DFT results

crystal  space group  case  observed  method  rigidity modulus [GPa]  elastic modulus [GPa]
K2LiAlH6  R-3m  -  -  r2SCAN  24  57
Ga2CdGeN4  I-42m, #121  -  -  r2SCAN  91  234
Mg6SeS5  C2/m, #12  -  -  r2SCAN  55  134
RbMnF4·H2O  C2/c  -  -  r2SCAN+U  13  33
Gd3Co2Ge4  C2/m  -  -  r2SCAN  58  144
β-V2O5P  I4_1/amd, #141  -  -  r2SCAN  96  244
SnSc2N  P6_3/mmc, #194  -  -  r2SCAN+rVV10  84  204
L12 Ni3Mn  Pm-3m, #221  -  -  r2SCAN  100  254
zincblende GaP  F-43m, #216  -  shear modulus = 56.5 GPa, Young's modulus = 142 GPa  r2SCAN  58  142
V2TiO4  Fd-3m, #227  -  -  r2SCAN+U  67.7  181
Hf3Si2  P4/mbm, #127  -  -  r2SCAN  105  256
Sc2S3  C2/m  -  -  r2SCAN  43  105
ordered Sc3.5In1.5N  Cmmm, #65  -  -  r2SCAN  68  165
MoBaF7  P2_1/c, #14  -  -  r2SCAN+U  10  27
RuNd6O12  R-3, #148  -  -  r2SCAN  59  156
Mg4Pt2Ag  R-3m  -  -  r2SCAN  35  93
V3GaN  Cmcm  -  -  r2SCAN  95  236
InRh2Te  P2_1/c, #14  -  -  r2SCAN+rVV10  53  139
ordered KCd0.5Zn0.5F3  Fm-3m, #225  -  -  r2SCAN  29  77
wurtzite CoO  -  -  CoO (cubic, Fm-3m): Young's modulus = 186 GPa (polycrystal, 293 K); CoO (rock salt, Fm-3m): shear modulus = 72 GPa (single crystal, 300 K, Hill average from single-crystal constants, resonance)  r2SCAN+U  35  97
AsTeSe2  P1  -  -  r2SCAN  3  8
MnCo3  Fm-3m  -  -  r2SCAN  103  260
Ga7AgBa2  P-4m2, #115  no spin  -  r2SCAN  30.2  76.4
VYO3  Pnma, #62  -  -  r2SCAN  92  239
Na2SiP2  Ibam, #72  -  -  r2SCAN  15  39
Na3AlH6  P21/c  -  -  r2SCAN  22  54
TiSnB2O6  R-3, #148  -  -  r2SCAN  54  142
NiVGe  Pnma, #62  -  -  r2SCAN  86  218
Al2K2As2O7  P-3m1, #164  -  -  r2SCAN  29  75
Sr(OH)2  Pnma  -  -  r2SCAN  24  60
PdV2N  P6_3/mmc, #194  -  -  r2SCAN  103  269
MnCaSrO4  I4mm, #107  -  -  r2SCAN  89  223